monoclinic Ta₂ZrC₃(010) surface (space group C2/c), 9.6 Å film | HSE | work function 3.16 eV
orthorhombic GaBa₂AsP(100) surface (space group Pmmn), 8.6 Å film | rMS-RPBEl (remark: doubtful: it includes the strain energy of another functional's geometry) | surface energy per unit area 0.22 J/m2
rhombohedral Pb₂AsI (space group R3m), Hᵢ (q = 0), 28-atom cell, from the pure elements | AM05 (remark: doubtful: it includes the strain energy of another functional's geometry) | formation energy 0.49 eV
rhombohedral Al₃CuNi (space group R3m), Cu_Ni (q = 0), 35-atom cell | r²SCAN | D(E) averaged from about 0.4 eV below to about 0.4 eV above EF 0.333 states/eV per atom
monoclinic Zn₃Cd₃Te₄Se₂ (space group Cm) | GGA-PBEsol | volume per atom 28.9 Å³ per atom
rhombohedral AlRu₄Nb₂Ti (space group R-3m), Nb_Ti (q = 0), 32-atom cell | r²SCAN | D(E) averaged from about 0.4 eV below to about 0.4 eV above EF 0.592 states/eV per atom
tetragonal AlCuBaSi₂(100) surface (space group I-4m2), 8.7 Å film | optB86b-vdW | D(E) averaged from about 0.2 eV below to about 0.2 eV above EF 0.345 states/eV per atom
tetragonal Nb₄HfN₅(100) surface (space group I4/m), 3.5 Å film | HSE | D(E) averaged from about 0.2 eV below to about 0.2 eV above EF 0.253 states/eV per atom
monoclinic Cr₂ScTe₄(001) surface (space group C2/m), 18.4 Å film | rev-vdW-DF2 (remark: doubtful: it includes the strain energy of another functional's geometry) | surface energy per unit area 1.00 J/m2
triclinic Zn₂Cd₅STe₆ (space group P1), V_Cd (q = 0) (site 4 of 5), 28-atom cell | r²SCAN | average outward displacement of the defect's nearest neighbors -0.252 Å | largest host-atom relaxation distance 0.316 Å
tetragonal RhScLaSi₂ (space group I-4m2), Rh_Sc (q = 0), 25-atom cell, from the pure elements | vdW-DF-cx (remark: doubtful: it includes the strain energy of another functional's geometry) | formation energy -0.17 eV
tetragonal Ag₂Au₂Sr (space group I4/mmm), Pd_Ag, 1 in 10 | r²SCAN+SOC | ΔE_sub -0.30 eV
trigonal Ga₅InN₃As₃ (space group P3m1) | revPBE0 (remark: doubtful) | computed widest DOS gap near the Fermi level EF 0.485 eV | computed electronic gap between occupied and empty levels 0.485 eV
orthorhombic Al₂O₃ (space group Pbcn), In_Al, 1 in 16 | rev-vdW-DF2 (remark: doubtful: it includes the strain energy of another functional's geometry) | ΔE_sub 4.62 eV
FeCoPd2 (space group I4/mmm), (100) surface, 7.5 Å film | TASK | D(E) averaged from about 0.2 eV below to about 0.2 eV above EF 0.643 states/eV per atom | spin polarisation near the Fermi level -69.33 % | largest on-site spin moment 3.489 μB
orthorhombic Al₃In₄As₄Sb₃ (space group Imm2), V_As (q = 0) (site 4 of 4), 28-atom cell | r²SCAN | average outward displacement of the defect's nearest neighbors -0.274 Å | largest host-atom relaxation distance 0.367 Å
Ag2GeSiS4 (space group Pmn21), (010) surface, 12.8 Å film | TASK | electron affinity 3.05 eV
tetragonal Zn₅Pd₂Ir(100) surface (space group I4/mmm), 9.7 Å film | HSE (remark: doubtful) | D(E) averaged from about 0.2 eV below to about 0.2 eV above EF 0.303 states/eV per atom
rhombohedral AlB₃As₄ (space group R3m) | GGA-PBEsol | D(E) averaged from about 0.4 eV below to about 0.4 eV above EF 0.098 states/eV per atom
cubic CoUBa₂O₆ (space group Fm-3m) | PBEsol+SOC | net magnetization 0.30 μB/atom
ZrNb3Ti2Ge4 (space group Amm2) | r²SCAN | density 7.446 g/cm³ | average nearest-neighbor distance 2.606 Å | unit cell dimension a 3.617 Å | lattice constant b 9.624 Å | c lattice constant 9.690 Å | mean interatomic distance between zirconium and its 6 nearest neighbouring atoms 2.743 Å
hexagonal MnLa₄OSe₆ (space group P6₃mc), Sb_Se (5-fold site), 1 in 12 | GGA-PBEsol | unit cell dimension a 9.649 Å | c lattice constant 7.013 Å | mean dopant-site bond length (CN = 5) 2.990 Å | ΔV/V (per-atom volumes) 1.173 %
tetragonal Mo₄W₄Ta(100) surface (space group I4/mmm), 14.2 Å film | r²SCAN+SOC | D(E) averaged from about 0.2 eV below to about 0.2 eV above EF 0.754 states/eV per atom
monoclinic Cu₂RbFrTe₂ (space group Cm) | r²SCAN | effective mass of electrons 0.23 mₑ
monoclinic GaLa₃O (space group C2/m), V_O (q = 0), 30-atom cell | r²SCAN | average outward displacement of the defect's nearest neighbors 0.086 Å | largest host-atom relaxation distance 0.137 Å
tetragonal AgPd₂Te₄ (space group I4₁/amd), Se_Te, 1 in 16 | GGA-PBEsol | D(E) averaged from about 0.4 eV below to about 0.4 eV above EF 0.554 states/eV per atom
rhombohedral SnGe₄Se₂Te₃(11-20) surface (space group R3m), 4.1 Å film | HSE | computed lowest direct bandgap 1.351 eV
orthorhombic AlAu₂(110) surface (space group Cmc2₁), 9.6 Å film | GAM | computed energy gap 0.00 eV; vs expt.: bulk AlAu2 (phase not stated): band gap = 0 eV (metallic, no gap)
tetragonal V₂ZrB₂(100) surface (space group I4/mmm), 8.5 Å film | GGA-PBEsol | D(E) averaged from about 0.2 eV below to about 0.2 eV above EF 0.797 states/eV per atom
Mg2RuGa (space group P63/mmc), Ag substituting for Ru, 1 in 8 | GGA-PBEsol (remark: doubtful) | ΔE_sub -0.04 eV
monoclinic Ni₈Fe₄Y (space group C2/m) | HSE | D(E) averaged from about 0.4 eV below to about 0.4 eV above EF 0.222 states/eV per atom | spin polarisation near the Fermi level 8.27 % | largest on-site spin moment 3.320 μB
monoclinic VMoSeTe₃ (space group C2/m), freestanding sheet, 4 layers | rVV10 | D(E) averaged from about 0.2 eV below to about 0.2 eV above EF 0.685 states/eV per atom